orthorhombic BaCu2Se2, (001) biaxial strain, ε = +1.2%
functional: DFT (PBEsol)
mh* (harmonic average over directions): 0.277 m_e
ΔE vs. the undeformed cell: 2.096 meV per atom
mean biaxial stress (tension positive): 1.341 GPa